{"formula": "short-circuited WSi2(110)/wurtzite AlN(0001)/WSi2(110) capacitor", "case": "8 cation planes thick, tetragonal WSi2 strained to fit the film, abrupt single-domain model, polarized from bottom to top, with one N vacancy in the outermost layer at the top interface, one per 75 Å², neutral cell, planes counted from the interface that the polarization points away from", "xc": "r2SCAN+rVV10", "remark": "not checked against measurements; an electrode reconstructed", "out-of-plane polar cation–anion displacement in cation layer 1 [Å]": 0.57, "out-of-plane polar cation–anion displacement in cation layer 2 [Å]": 0.59, "out-of-plane polar cation–anion displacement in cation layer 3 [Å]": 0.59, "out-of-plane polar cation–anion displacement in cation layer 4 [Å]": 0.59, "out-of-plane polar cation–anion displacement in cation layer 5 [Å]": 0.59, "out-of-plane polar cation–anion displacement in cation layer 6 [Å]": 0.59}
{"formula": "a shorted capacitor of wurtzite Al0.67Sc0.33N (0001) between Ti-ended TiN(111) electrodes", "case": "8 cation planes thick, ordered alloy with zigzag chains of the rarer cation, rock-salt TiN strained to fit the film, abrupt single-domain model, polarized from bottom to top, with one added H atom in the layer of cation plane 3 from the bottom, one per 55 Å², neutral cell, planes counted from the interface that the polarization points away from", "xc": "r2SCAN+rVV10", "remark": "not checked against measurements; the electrode is strained by up to 5.6%", "out-of-plane polar cation–anion displacement in cation layer 1 [Å]": 0.57, "out-of-plane polar cation–anion displacement in cation layer 2 [Å]": 0.45, "out-of-plane polar cation–anion displacement in cation layer 3 [Å]": 0.55, "out-of-plane polar cation–anion displacement in cation layer 4 [Å]": 0.57, "out-of-plane polar cation–anion displacement in cation layer 5 [Å]": 0.57, "out-of-plane polar cation–anion displacement in cation layer 6 [Å]": 0.56}
{"formula": "Nb(111)/wz-Al0.67Sc0.33N(0001)/Nb(111) heterostructure under short-circuit conditions", "case": "8 cation planes thick, ordered alloy with zigzag chains of the rarer cation, bcc Nb strained to fit the film, abrupt single-domain model, planes counted from the interface that the polarization points away from", "xc": "r2SCAN+rVV10", "remark": "not checked against measurements; the electrode is strained by up to 5.3%", "out-of-plane polar cation–anion displacement in cation layer 1 [Å]": 0.54, "out-of-plane polar cation–anion displacement in cation layer 2 [Å]": 0.50, "out-of-plane polar cation–anion displacement in cation layer 3 [Å]": 0.50, "out-of-plane polar cation–anion displacement in cation layer 4 [Å]": 0.50, "out-of-plane polar cation–anion displacement in cation layer 5 [Å]": 0.50, "out-of-plane polar cation–anion displacement in cation layer 6 [Å]": 0.51}
{"formula": "a shorted capacitor of polar (Pca21) Hf0.5Zr0.5O2 (111) between Ru(0001) electrodes", "case": "6 cation planes thick, ordered alloy, hcp Ru strained to fit the film, abrupt single-domain model, polarization counted from cubic fluorite, with Pt in place of the metal of the electrode's first plane at its top interface, polarized toward the top interface, planes counted from the interface that the polarization points away from", "xc": "r2SCAN+rVV10", "remark": "not checked against measurements", "out-of-plane polar cation–anion displacement in cation layer 1 [Å]": 0.16, "out-of-plane polar cation–anion displacement in cation layer 2 [Å]": 0.19, "out-of-plane polar cation–anion displacement in cation layer 3 [Å]": 0.18, "out-of-plane polar cation–anion displacement in cation layer 4 [Å]": 0.18, "out-of-plane polar cation–anion displacement in cation layer 5 [Å]": 0.18, "out-of-plane polar cation–anion displacement in cation layer 6 [Å]": 0.24}
{"formula": "ferroelectric orthorhombic (Pca2_1) Hf0.5Zr0.5O2(001) sandwiched between short-circuited Si-terminated CoSi2(001) electrodes", "case": "8 cation planes thick, ordered alloy, fluorite-type CoSi2 strained to fit the film, abrupt single-domain model, polarization counted from cubic fluorite, with 1 O added for each outermost cation at its top interface, polarized away from the top interface, planes counted from the interface that the polarization points away from", "xc": "r2SCAN+rVV10", "remark": "not checked against measurements; the electrode is strained by up to 5.1%", "out-of-plane polar cation–anion displacement in cation layer 1 [Å]": 0.31, "out-of-plane polar cation–anion displacement in cation layer 2 [Å]": 0.28, "out-of-plane polar cation–anion displacement in cation layer 3 [Å]": 0.29, "out-of-plane polar cation–anion displacement in cation layer 4 [Å]": 0.29, "out-of-plane polar cation–anion displacement in cation layer 5 [Å]": 0.30, "out-of-plane polar cation–anion displacement in cation layer 6 [Å]": 0.30}